compound, case, functional, remark, result
second intermediate in the aqueous cleavage of the Ge-O bond of Ge(OH)3-OSi(OH)3 (a cluster model of SiGe's oxide) by water, "3 further explicit waters, in pure water, associative path; at this point: adduct", ωB97M-V/SMD//B3LYP-D4, -, Ge(central)–O(leaving) Wiberg index 0.55; IAO net charge q(Ge) of the central atom 1.72 e; intrinsic atomic orbital (IAO) charge of the departing oxygen -1.02 e
an O vacancy with added 2 H near the interface of amorphous HfO2 on amorphous InGa3Zn2O8, 1.0 Å into the amorphous HfO2 from interface 1, HSE06, one site in one model; one charge is only metastable; this method missed its lab check, "trap energy ET − EV for the +2/0 transition, with respect to the a-InGa3Zn2O8 valence band 3.60 eV"
the aqueous cleavage of the Si-O bond of Si(CH3)(OH)2-OSiH3 (a cluster model of a low-k organosilicate) by HF with HCl, "3 further explicit waters, etchant at 1 mol/L, its parts already together, associative path", r²SCAN-D4/SMD//B3LYP-D4, this method missed its lab check, "relative Gibbs energy of the post-reaction complex (25 °C, separated reactants as zero) 0.4 kJ/mol"
anatase (O2Ti), "point defect Cu_{Ti}, charge -2, spin 1/2, about C2v symmetry, nucleus: O with 2 Ti at 1.86 to 1.93 Å and 1 Cu at 1.96 Å, 1.96 Å from the atom with the most spin, mean of 2 alike", HSE06, -, p-projected spin magnetization within the atom's PAW sphere 0.036 electrons
reaction MoClBr(g) + e⁻ → MoBr⁺(g) + Cl⁻(g) + e⁻, -, CCSD(T)//ωB97X-D3(BJ), not checked against measurements, thermochemical onset at 0 K 8.46 eV
amorphous Si3N4 with 4.3 NH2 and 4.3 NH per nm², "reaction N-H* + Hf(NO3)4 → N-Hf(NO3)3* + HNO3 at a full inhibitor layer of acetylacetone (enol) (bound by Hacac + NH2* → C5H7O2* + NH3; 3.4 per nm²), less one molecule per cell,, 1.16 nm² cell", ωB97M-V//r²SCAN+rVV10, not checked against measurements; its edge-sharing tetrahedra may be unusually reactive; one patch of a glass that a learned potential made; the slab has a lower form, reaction energy between isolated reactants and isolated products 0.66 eV
TS for inward diffusion of N at Mo(111), "N coverage 1.9 × 10¹⁴ cm⁻², lowest-energy adsorption site ↔ lowest-energy subsurface site no deeper than 2.15 Å", rev-vdW-DF2, -, Δr_max (host atoms) 0.45 angstrom; elastic strain energy stored in the host lattice 1.52 eV
Si-I, "point defect N_{i}, spin-polarized, total moment 1 μB at charge state 0 and 0 μB at charge state -1, not the lowest-energy structure but a metastable one at charge state -1", HSE06, such energies were too low in their lab check, vertical photoionization energy for electron emission from charge state -1 0.33 eV; classical (Franck-Condon) emission energy for radiative hole capture at charge -1 0.81 eV